Calculated properties

the cyclic adsorbate cyclo[CCH(O)CH₂CH₂CCHCH₂CH] on an Ir(111) slab was studied in rev-vdW-DF2, where its d(O_ads–Ir_surf), shortest equals 1.98 Å, its d(C_ads–Ir_surf), shortest equals 2.09 Å, its length of the O–C bond in the adsorbed state equals 1.42 Å and its length of the longest C-C bond within the adsorbed species equals 1.54 Å.